Within PET-MAD-S 1.6 (machine-learned potential), monoclinic PtRu$_5$Nb$_4$ [C2/m, No. 12] is found to have a lowest optical phonon at the zone centre (negative if imaginary) of 75.81 cm⁻¹.

Within PBEsol+DMFT, orthorhombic CuPbO$_2$ [Cmmm, No. 65] (at the lattice parameters of CaCuO$_2$) is found to have a largest lasting moment of a d shell in the paramagnet of 0.057 μB, a largest instantaneous moment of a d shell of 0.562 μB and a mass enhancement of the quasiparticles of 1.044.

Pt2Mo-type Ni$_2$V (+2.4% (001) biaxial strain) was studied in hybrid DFT (HSE06), where its calculated band gap equals 0.00 eV.

Within MN15-L, trigonal Ti$_2$HfC$_2$ [P3m1, No. 156] (pressure: 2.5 GPa) is found to have a density of states within about 0.2 eV of the Fermi level of 0.316 states/eV per atom.

Within DFT (r2SCAN), rhombohedral HfSiC$_2$ [R3m, No. 160] (+2.25% [0001] uniaxial strain) is found to have a volume of 13.2 Å³/atom.

As measured, unstrained RbF (rock salt, Fm-3m) has a band gap of 10.3 eV (mostly low-temperature values). rock-salt RbF [Fm-3m] (-2% uniaxial strain along [110]) was studied in HSEsol, where its calculated smallest direct gap equals 7.785 eV.

Within mBEEF, MoRu3Co2 [P-6m2] (remark: doubtful) is found to have a volume of 12.9 Å³/atom.

Within DFT (PBEsol), cubic HgSrBaSi [F-43m, No. 216] is found to have a volume of 30.6 Å³/atom.